Formula, Case, Method, Remark, "Core-level C 1s binding energy (from the vacuum level of the adsorbate-free surface, calibrated to one measured line) [eV]"
α-cristobalite SiO2(101) with 4.9 single silanols per nm², "C atom (in a molecule with no bond to the surface; bonded to 2 H and 2 C) of intact adsorbed (2,4-dimethylpentadienyl)(ethylcyclopentadienyl)ruthenium, coverage 0.61 per nm²", PBEsol ΔSCF on r²SCAN+rVV10 geometries, "its lab check passed, but had no case like this", 290.55